HINa$_{2}$S (P2$_{1}$/m) was studied in r2SCAN, where its C46 equals 3.1 GPa. Within r2SCAN+rVV10, C$_{18}$H$_{12}$CoN$_{2}$S$_{2}$ (P2$_{1}$/c) is found to have a C44 of 15.7 GPa, a C55 of 4.3 GPa, a C66 of 7.1 GPa, a C15 of 0.2 GPa, a C25 of -1.0 GPa and a C35 of -1.5 GPa. Within r2SCAN+rVV10, C$_{10}$H$_{5}$FN$_{2}$ (P$\bar{1}$) is found to have a C11 of 23.8 GPa, a C12 of 7.1 GPa, a C13 of 12.3 GPa, a C22 of 16.4 GPa, a C23 of 9.7 GPa and a C33 of 32.4 GPa. Within r2SCAN, Sr2RhPdAl6 (No. 166) is found to have a C11 of 144 GPa, a C12 of 43.8 GPa, a C13 of 50.9 GPa, a C33 of 128 GPa, a C44 of 50.0 GPa and a C14 of -14.5 GPa.